First-principles data

With ωB97M-V/SMD//B3LYP-D4, we obtain for the first intermediate in the aqueous cleavage of the Si-O bond of SiF3-OSi(NH2)3 (a cluster model of silicon oxynitride) by acid hydrolysis with H3O⁺ (3 further explicit waters, etchant at 1 mol/L, associative path; at this point: adduct) a Wiberg bond index of the Si–O bond to the leaving group of 0.68, an IAO charge on the central Si atom of 2.05 e and a net atomic charge of the leaving O from IAO population analysis of -1.01 e.

Calculations on the first transition state in the aqueous cleavage of the Si-O bond of Si(CH3)(OH)2-OSi(OH)3 (a cluster model of a low-k organosilicate) by F⁻ (3 further explicit waters, etchant at 1 mol/L, associative path; at this point: Si-F forms) with ωB97M-V/SMD//B3LYP-D4 yield a Wiberg bond index of the Si–O bond to the leaving group of 0.68, an IAO charge on the central Si atom of 1.82 e, a net atomic charge of the leaving O from IAO population analysis of -1.01 e and a Wiberg bond index of the forming Si–F bond of 0.26.

With ωB97M-V/SMD//B3LYP-D4, we obtain for the first transition state (TS1) along the pathway by which H$_{3}$PO$_{4}$ breaks the Si–O bond of SiF$_{3}$-OSi(OH)F$_{2}$ (a cluster representing SiO$_{2}$) in water (3 further explicit waters, etchant at 1 mol/L, associative path; at this point: Si-O forms and H transfer) (remark: the vibrations don't confirm a saddle) a Wiberg bond index of the Si–O bond to the leaving group of 0.73, an IAO charge on the central Si atom of 2.10 e, a net atomic charge of the leaving O from IAO population analysis of -1.02 e and a Wiberg bond index of the forming Si–O bond of 0.18.

With ωB97M-V/SMD//B3LYP-D4, we obtain for transition state 2 of the aqueous-phase Si(OSiH$_{3}$)$_{3}$-OH + HF reaction (Si–O scission, cluster model of SiO$_{2}$) (3 further explicit waters, etchant at 1 mol/L, associative path; at this point: 2 H transfers) a Wiberg bond index of the Si–O bond to the leaving group of 0.52, an IAO charge on the central Si atom of 1.89 e and a net atomic charge of the leaving O from IAO population analysis of -0.83 e.

With ωB97M-V/SMD//B3LYP-D4, we obtain for the intermediate in the aqueous cleavage of the Si-O bond of Si(OSiH3)2(CH3)-OSiH3 (a cluster model of a low-k organosilicate) by HO2⁻ (keeping its O-O bond) (3 further explicit waters, etchant at 1 mol/L, associative path; at this point: adduct) a Wiberg bond index of the Si–O bond to the leaving group of 0.65, an IAO charge on the central Si atom of 1.74 e and a net atomic charge of the leaving O from IAO population analysis of -1.00 e.

With ωB97M-V/SMD//B3LYP-D4, we obtain for the second transition state in the aqueous cleavage of the Si-O bond of Si(C3H7)(OH)2-OSiH3 (a cluster model of a low-k film or a silane's monolayer) by water (helped by H3PO4) (3 further explicit waters, etchant at 1 mol/L, associative path; at this point: Si-O breaks and 2 H transfers) a Wiberg bond index of the Si–O bond to the leaving group of 0.40, an IAO charge on the central Si atom of 1.76 e and a net atomic charge of the leaving O from IAO population analysis of -0.89 e.

Calculations on the third transition state in the aqueous cleavage of the Si-O bond of SiF2-O in the ring SiF2O(SiH2O)2 (a cluster model of strained SiO2) by F⁻ (3 further explicit waters, etchant at 1 mol/L, associative path; at this point: Si-O breaks and 3 H transfers) with ωB97M-V/SMD//B3LYP-D4 yield a Wiberg bond index of the Si–O bond to the leaving group of 0.45, an IAO charge on the central Si atom of 1.91 e and a net atomic charge of the leaving O from IAO population analysis of -0.99 e.

Calculations on the fourth transition state in the aqueous cleavage of the Si-O bond of Si(OSiH3)F2-OSiH3 (a cluster model of SiO2) by water (helped by H3PO4) (3 further explicit waters, etchant at 1 mol/L, associative path; at this point: Si-O breaks) with ωB97M-V/SMD//B3LYP-D4 yield a Wiberg bond index of the Si–O bond to the leaving group of 0.26, an IAO charge on the central Si atom of 1.99 e and a net atomic charge of the leaving O from IAO population analysis of -0.86 e.

Calculations on TS1 for Si-O cleavage of Si(OSiH$_{3}$)$_{3}$-OH (SiO$_{2}$ cluster model) by H$_{3}$PO$_{4}$ + H$_{3}$O⁺ in aqueous solution (3 further explicit waters, etchant at 1 mol/L, its parts already together, associative path; at this point: Si-O forms and H transfer) with ωB97M-V/SMD//B3LYP-D4 yield a Wiberg bond index of the Si–O bond to the leaving group of 0.53, an IAO charge on the central Si atom of 1.89 e, a net atomic charge of the leaving O from IAO population analysis of -0.78 e and a Wiberg bond index of the forming Si–O bond of 0.32.

With ωB97M-V/SMD//B3LYP-D4, we obtain for the fourth transition state in the aqueous cleavage of the Si-O bond of Si(OSiH3)F2-OSiH3 (a cluster model of SiO2) by HF (6 further explicit waters, etchant at 1 mol/L, associative path; at this point: Si-O breaks) a Wiberg bond index of the Si–O bond to the leaving group of 0.05, an IAO charge on the central Si atom of 2.00 e and a net atomic charge of the leaving O from IAO population analysis of -0.91 e.

With ωB97M-V/SMD//B3LYP-D4, we obtain for the first intermediate in the aqueous cleavage of the Si-O bond of Si(OH)2F-OSiH3 (a cluster model of SiO2) by H2O2 (keeping its O-O bond) (3 further explicit waters, etchant at 1 mol/L, associative path; at this point: adduct) a Wiberg bond index of the Si–O bond to the leaving group of 0.67, an IAO charge on the central Si atom of 1.91 e and a net atomic charge of the leaving O from IAO population analysis of -1.02 e.

With ωB97M-V/SMD//B3LYP-D4, we obtain for the intermediate in the aqueous cleavage of the Si-O bond of Si(OH)3-OSiH3 (a cluster model of SiO2) by acid hydrolysis with H3O⁺ (3 further explicit waters, etchant at 1 mol/L, associative path; at this point: adduct) a Wiberg bond index of the Si–O bond to the leaving group of 0.42, an IAO charge on the central Si atom of 1.89 e and a net atomic charge of the leaving O from IAO population analysis of -0.85 e.